interstitial H in amorphous In-Sn-O with an In/Sn atomic ratio of 5/1, number of atoms: 155, sample index: 5 by HSE06 (relaxed in HSE06) (remark: a learned potential made the glass; not checked against measurements; the RPA puts such levels lower in energy) => transition level below conduction band (+1/-1, between each charge's most stable site, counting only the hydride at -1) -1.59 eV, transition level below conduction band (+1/-1, between each charge's most stable site) -1.22 eV
amorphous gallium-zinc oxide (1:1 Ga:Zn), O atom (bonded to 1 Ga and 3 Zn; to 1 Ga and 2 Zn without the defect; 2.52 Å from the defect) at interstitial H (charge -1; as H on metal; nearest metals Zn at 1.7 Å, Zn at 1.7 Å, Ga at 2.6 Å, Ga at 3.0 Å and Zn at 3.4 Å) by r²SCAN (remark: such values missed their lab check; a learned potential made the glass; the structure isn't a minimum in HSE06; usually not the lowest form at this charge) => quadrupole coupling C_Q of ¹⁷O 2.46 MHz, field-gradient asymmetry η 0.78
SiO₂(101) (α-cristobalite, 4.9 single silanols/nm²), gain peak (mostly the symmetric C-H stretch of CH2 bonded to C and O) in the infrared difference spectrum (after less before, reacting groups only, field normal to the surface, 20 cm-1 line width) of the step O-HfCl3* + glycol → O-HfCl2(OCH2CH2OH)* + HCl (earlier: HfCl4 binds at O-H and loses Cl as HCl), 1.6 nm² surface cell by r2SCAN+rVV10 (remark: not checked against measurements; the product may have lower forms) => infrared intensity gained (per cell, as that of one line of the same height) 9.6 km/mol
BaZrO3 (Pm-3m), cleavage on the (110) plane, cubic perovskite structure, a cut that shares one atomic plane's atoms between the two sides, with O outermost on both sides by r²SCAN (remark: not checked against measurements; this cut was chosen for its relaxed work, and a flat one may break fewer bonds) => rigid work of separation (both faces together, unrelaxed) 4.62 J/m², peak traction (in rigid separation) 28.7 GPa, opening at the peak traction 0.6 Å, rigid work of separation per broken bond 0.90 eV
anatase TiO₂, Fe_Ti, total magnetic moment 5 μB for q = -1 and 4 μB for q = -2 by r²SCAN (remark: one charge would lose its carrier to a band; depends on the cell's size; such barriers missed their lab check, and real ones can be far lower) => classical capture barrier from the configuration-coordinate curves (electron capture at charge -1) 0.20 eV, Marcus capture barrier (electron capture at charge -1) 0.20 eV
Si, nearest-neighbor Pt_Si–Se_Si pair, charge +1, spin 1/2, about C1 symmetry, nucleus: Si with 4 Si at 2.35 to 2.38 Å, 3.85 Å from the atom with the most spin by r2SCAN on HSE06 geometries (remark: sensitive to the k-mesh) => net spin on the atom (in its Voronoi cell) 0.037 electrons
β-Ga₂O₃ (C2/m), Cl_O, Cs-symmetric center with net charge +1 at a 3-coordinated oxygen position by r²SCAN => bond length Cl-Ga (the shortest at the defect) 2.280 Å, net spin moment 0 μB
bare Ta(110), ordered monolayer of the alcohol C18H38O (R-OH → RO* + ½ H2, R = octadecyl) by BEEF-vdW on rev-vdW-DF2 geometries (remark: not checked against measurements; a small difference, which magnifies errors) => reaction energy per added molecule (on going from 3.72 to 4.35 per nm², negative if favourable) -3.5 eV, reaction energy per added molecule (on going from 4.35 to 5.21 per nm², negative if favourable) -1.9 eV
InMe3 adsorbed on fluorinated hexagonal La2O3(0001), with 15.0 F per nm², molecular adsorption, coverage 0.83 nm⁻² by r2SCAN+rVV10 (remark: not checked against measurements; one of several forms of this termination; the surface is metastable, as it has a lower form) => adsorption energy (negative if bound) -1.10 eV
m-HfO₂, nearest-neighbor Sr_Hf–v_O pair, 3-fold Hf-coordinated O site, mean distance 2.08 Å, total magnetic moment 1 μB for q = -1 and 0 μB for q = -2 by DD-r2SCAN => transition level above valence band (-1/-2) 5.47 eV, transition level below conduction band (-1/-2) 1.11 eV
tetragonal (P42/nmc) Hf0.5Zr0.5O2 with Zn on 3.12% of the cation sites and compensating vacancies on 1.56% of the O sites, clamped to the polar phase's (111) plane at +2% biaxial strain, in its own lowest orientation, one quasi-random Zr16Hf15ZnO63 cell by DFT-LDA (remark: not checked against measurements; the tetragonal cell is distorted, and is tetragonal only on average) => calculated band gap (counting any defect levels) 4.04 eV
clean GaN(101̄0), ordered monolayer of the phosphonic acid C11H25O3P (R-PO(OH)2 → RPO3H* + H*, R = undecyl, H* on a surface anion) by r2SCAN+rVV10 on rev-vdW-DF2 geometries (remark: this kind of calculation missed its lab check; at one density or more, protons moved, so the layer isn't quite the equation's product) => packing density with the lowest energy per molecule (out of 2.43, 3.04 and 4.06) 3.04 molecules/nm²
amorphous indium gallium zinc oxide with an atomic ratio of In:Ga:Zn = 2:1:3, O atom (bonded to 2 In, 1 Ga and 1 Zn; 3.05 Å from the defect) at interstitial H (charge -1; as a hydroxyl; nearest metals Zn at 2.4 Å, Zn at 2.5 Å, Ga at 2.5 Å, In at 2.8 Å and Ga at 3.0 Å) by r²SCAN (remark: such values missed their lab check; a learned potential made the glass; metals trap two of the electrons, and in HSE06 such forms are almost never as stable as charge +1; includes a lasting rearrangement of the glass) => quadrupole coupling C_Q of ¹⁷O 2.46 MHz, field-gradient asymmetry η 0.73
PtAl₂ (Fm3̄m), fluorite type, uniaxial deformation normal to (111), transverse strains held at zero by r²SCAN => volume change (at 1.2% tensile strain) 1.2 %, volume change (at 3% tensile strain) 3.0 %, volume change (at 6% tensile strain) 6.0 %, volume change (at 9% tensile strain) 9.0 %, volume change (at 12% tensile strain) 12.0 %, volume change (at 15% tensile strain) 15.0 %
near-interface H interstitial in HfSiO₄/Si(001), 0.6 Å into the Si from interface 1, the upper (001) face of Si against HfSiO4, bonded to 1 O at charge +1, bonded to 2 Hf at charge -1, Fermi level at the VBM of Si, against H2 molecules by HSE (remark: one site in one model; not checked against measurements) => formation energy (charge 0) 1.56 eV
W (Im3̄m), ordered alloy with As on 1 of 16 W sites, charge-neutral W₁₅As cell with Pm-3m symmetry by RPBE => mean lattice constant a (of the host's cell) 3.191 Å